{"formula": "SrHfO3", "sg": "#127", "xc": "DFT-r2SCAN", "energy relative to the I4/mcm structure [meV/atom]": 6.51}
{"formula": "GaInY2N4", "sg": "#123", "xc": "PET-MAD-S 1.6 (machine-learned potential)", "shear modulus (Hill average) [GPa]": 110.7, "Young's modulus (Hill average) [GPa]": 270.7, "elastic constant C11 [GPa]": 333.0, "elastic constant C12 [GPa]": 78.05, "elastic constant C13 [GPa]": 87.28, "elastic constant C33 [GPa]": 294.4}
{"formula": "cubic BSb", "xc": "WC", "calculated band gap [eV]": 0.7}
{"formula": "Ti4NbN5", "sg": "#12", "xc": "LAK", "remark": "doubtful: it includes the strain energy of another functional's geometry", "formation energy [eV per atom]": -1.7}
{"formula": "Fe2CoNiB4", "sg": "#6", "case": "+2% biaxial strain in the (001) plane, other dimensions held", "xc": "vdW-DF", "net magnetic moment [μB per atom]": 0.2}
{"formula": "TiTa2NbC4", "sg": "#65", "xc": "DFT (LDA)", "volume [Å³ per atom]": 11}
{"formula": "CSi2O6", "sg": "C222", "case": "at 2 GPa", "xc": "DFT-PBEsol", "volume [Å³ per atom]": 11}
{"formula": "Al3As2Sb", "sg": "#44", "xc": "DFT-PBEsol", "mean electron effective mass [electron masses]": 0.32}
{"formula": "Ta2WPtSi4", "sg": "#6", "case": "+1.5% uniaxial strain along [010]", "xc": "DFT-PBE", "calculated band gap [eV]": 0.0}
{"formula": "Fe2CoNi", "sg": "#99", "xc": "MACE-MPA-0 (machine-learned potential)", "elastic constant C44 [GPa]": 96.61, "Poisson's ratio (Hill average)": 0.347, "longitudinal speed of sound in a polycrystal [km/s]": 5.148, "transverse speed of sound in a polycrystal [km/s]": 2.493, "elastic Debye temperature [K]": 369.3}
{"formula": "CrMoB4", "sg": "#187", "xc": "DFT-PBEsol", "volume [Å³ per atom]": 8}
{"formula": "NbMoN2", "sg": "#164", "case": "+1% biaxial strain in the (11-20) plane", "xc": "DFT-PBE", "volume [Å³ per atom]": 11}